crystal; space group; functional; computed band gap E_g [eV]
magnesium cadmium zinc sulfide (MgCdZn2S4); No. 6; PBE; 1.85